Calculated properties

Task: estimate the HSE06 result for a Si vacancy near the interface of a HfO2/SiO2 stack on Si(001) (in Si, 4.4 Å from interface 1 (upper Si(001) face in contact with SiO2), site coordinated by 4 Si) (remark: one site in one model; the defect moves or rebonds away from this site; a nearby site is lower; a lower state of another sort isn't counted; not converged with the cell's size; a broken-symmetry spin state; this method missed its lab check).
Answer: defect level (+2/0) above E_V of silicon 0.15 eV, (+2/0) charge transition level below the CBM of Si 0.98 eV, (+2/0) charge transition level above the VBM of amorphous SiO2 4.12 eV, conduction band minimum of amorphous SiO2 minus the (+2/0) charge transition level 3.36 eV, (+2/0) charge transition level above the VBM of amorphous HfO2 3.36 eV and conduction band minimum of amorphous HfO2 minus the (+2/0) charge transition level 2.20 eV

Q: What does r2SCAN give for a silicon vacancy close to the Si(001)/HfO2 interface (0.3 Å into the Si from interface 2, the lower (001) face of Si against HfO2, at a site bonded to 2 O + 2 Si) (remark: one site in one model; one charge is only metastable; the defect moves or rebonds away from this site; includes a wider rearrangement of the stack; the same calculation in HSE06 missed its lab check)?
A: The defect level (+2/+1) above E_V of silicon is 0.93 eV and the defect level (+1/0) above E_V of silicon is -1.12 eV.

Q: What does HISS give for an N vacancy near the interface of Si3N4 on Si(001) (3.7 Å into the amorphous Si3N4 from interface 1) (remark: one site in one model; the same calculation in HSE06 missed its lab check)?
A: The defect level (+1/0) above E_V of silicon is 0.79 eV and the defect level (0/-1) above E_V of silicon is 0.99 eV.

Task: estimate the r2SCAN result for an O vacancy with added 2 H near the interface of SiO2 on Si(001) (model 3) (1.8 Å into the amorphous SiO2 from interface 1) (remark: one site in one model; one charge is only metastable; the passivant doesn't stay bonded at the defect; its depth differs with its charge; the same calculation in HSE06 missed its lab check).
Answer: defect level (+2/0) above E_V of silicon -1.44 eV and defect level (+1/0) above E_V of silicon -3.15 eV